First-principles data

With DD-RSH-CAM, we obtain for interstitial Zn in α-Al2O3 (remark: a lower state may be missing; the host's gap may be too wide; this method missed its lab check) a transition level ε(2+/0) measured from the VBM of 7.95 eV, a transition level ε(2+/0) measured down from the CBM of 2.03 eV, a transition level ε(0/2-) measured from the VBM of 9.02 eV, a transition level ε(0/2-) measured down from the CBM of 0.96 eV, a transition level ε(2-/4-) measured from the VBM of 9.31 eV and a transition level ε(2-/4-) measured down from the CBM of 0.67 eV.

With HSE06 hybrid DFT, we obtain for substitutional Ge on the Te site in α-MoTe2 (remark: a lower state may be missing) a transition level ε(0/1-) measured from the VBM of 0.92 eV and a transition level ε(0/1-) measured down from the CBM of 0.29 eV.

Calculations on W-site Ti paired with a neighbouring Se vacancy in free-standing ML 2H-WSe2 with rev-vdW-DF2 (remark: such values missed their lab check) yield a transition level ε(0/1-) measured from the VBM of 0.57 eV, a transition level ε(0/1-) measured down from the CBM of 1.03 eV, an absolute (0/-1) transition level (vacuum level = 0) of -4.75 eV, a transition level ε(1-/2-) measured from the VBM of 1.35 eV, a transition level ε(1-/2-) measured down from the CBM of 0.25 eV and an absolute (-1/-2) transition level (vacuum level = 0) of -3.97 eV.

With r2SCAN meta-GGA, we obtain for Cu dissolved interstitially in a-SiCN:H with 21% H (lowest-energy site per supercell, averaged over supercells) (remark: not checked against measurements; the glass is a bond-switching model; the guest binds to a flaw of the glass in some cells; charge or spin leaves the guest in some cells) a transition level ε(0/1-) measured from the VBM of 1.68 eV.

With G0W0 from r2SCAN + r2SCAN relaxation energies, we obtain for substitutional Si on the O site in ferroelectric orthorhombic HfO2 (lattice site of multiplicity 4 and Wyckoff letter a, bonded to 3 Hf and 1 O, bond lengths averaging 2.21 Å) (remark: the host's gap may be too narrow; not converged with the cell's size; not checked against measurements) a transition level ε(0/2-) measured from the VBM of 4.81 eV.

Calculations on F on Te's site in free-standing monolayer 2H-WTe2 with dielectric-dependent range-separated hybrid r2SCAN (remark: the defect holds the carrier little better than the perfect sheet does; such values missed their lab check) yield a transition level ε(1-/2-) measured from the VBM of 2.10 eV, a transition level ε(1-/2-) measured down from the CBM of -0.20 eV and an absolute (-1/-2) transition level (vacuum level = 0) of -3.10 eV.

With HSE06 hybrid DFT, we obtain for substitutional Cr on the Ga site in wurtzite GaN (P6_3mc, #186) (spin magnetic moments of 2 and 3 μB in charge states +1 and 0, respectively) a transition level ε(1+/0) measured from the VBM of 2.02 eV and a transition level ε(1+/0) measured down from the CBM of 1.20 eV.

With HISS, we obtain for substitutional S on the O site in InGaZnO4 (P2/m, #10) (ordered cation arrangement, at the O site with 2 Ga and 2 Zn nearest neighbours, mean distance 2.03 Å, net magnetization 0 μB in charge state +2 and 1 μB in charge state +1, metastable structure in charge state +2) (remark: one charge is never the lowest (negative U); this method missed its lab check) a transition level ε(2+/1+) measured from the VBM of 1.54 eV and a transition level ε(2+/1+) measured down from the CBM of 2.50 eV.

Calculations on Zn on Si's site in β-Si3N4 (P63/m) (in its lowest form at each charge) with HSE06 hybrid DFT (remark: not checked against measurements) yield a transition level ε(0/1-) measured from the VBM of 0.66 eV, a pressure coefficient of ε(0/-1) − EV of -1 meV/GPa and a pressure derivative of the (0/-1) level depth below the conduction-band minimum of 15 meV/GPa.

With HSE06 hybrid DFT, we obtain for substitutional Sb on the S site in zinc blende CdS (F-43m, #216) (remark: a charge may not be stable; an unsure finite-size correction; not checked against measurements) a transition level ε(5+/3+) measured from the VBM of 0.11 eV and a transition level ε(5+/3+) measured down from the CBM of 2.00 eV.

With r2SCAN+rVV10, we obtain for I on S's site in free-standing monolayer 2H-WS2 (remark: such values missed their lab check) a transition level ε(1+/0) measured from the VBM of 1.20 eV, a transition level ε(1+/0) measured down from the CBM of 0.77 eV, an absolute (+1/0) transition level (vacuum level = 0) of -4.75 eV, a transition level ε(0/1-) measured from the VBM of 2.16 eV, a transition level ε(0/1-) measured down from the CBM of -0.19 eV and an absolute (0/-1) transition level (vacuum level = 0) of -3.79 eV.

With rev-vdW-DF2, we obtain for a double S vacancy on adjacent sites, one on each face of the sheet, in unsupported monolayer 1T-PtS2 (remark: such values missed their lab check) a transition level ε(1+/0) measured from the VBM of 0.18 eV, a transition level ε(1+/0) measured down from the CBM of 1.58 eV, an absolute (+1/0) transition level (vacuum level = 0) of -6.38 eV, a transition level ε(0/1-) measured from the VBM of 1.54 eV, a transition level ε(0/1-) measured down from the CBM of 0.22 eV and an absolute (0/-1) transition level (vacuum level = 0) of -5.02 eV.

With DD-RSH-CAM, we obtain for substitutional Zr on the Sc site in ScAl7N8 (Cm, #8) (ordered alloy) (remark: less sure for a partly filled d or f shell; a lower state may be missing; a charge may not be stable; this method missed its lab check) a transition level ε(0/1-) measured from the VBM of 6.00 eV and a transition level ε(0/1-) measured down from the CBM of 0.01 eV.

Calculations on substitutional Pd on the Si site in 4H-SiC (site 2b, first coordination shell 4 × C, average site–C distance 1.89 Å) with G0W0 from r2SCAN + r2SCAN relaxation energies (remark: less sure for a partly filled d or f shell; the host's gap may be too narrow; not converged with the cell's size; not checked against measurements) yield a transition level ε(2+/1+) measured from the VBM of 0.56 eV.

Calculations on substitutional O on the As site in CuAu-ordered GaAlAs2 (ordered alloy) with r2SCAN with HSE06 band edges (remark: this method missed its lab check) yield a transition level ε(1+/1-) measured from the VBM of 1.08 eV and a transition level ε(1+/1-) measured down from the CBM of 0.77 eV.

With DD-RSH-CAM + a hydrogenic model with r2SCAN's band mass, we obtain for interstitial Si in Ta3N5 (Cmcm) (remark: a lower state may be missing; this method missed its lab check) a transition level ε(4+/3+) measured from the VBM of 2.24 eV, a transition level ε(4+/3+) measured down from the CBM of 0.06 eV, a transition level ε(3+/2+) measured from the VBM of 2.27 eV, a transition level ε(3+/2+) measured down from the CBM of 0.03 eV, a transition level ε(2+/1+) measured from the VBM of 2.29 eV and a transition level ε(2+/1+) measured down from the CBM of 0.01 eV.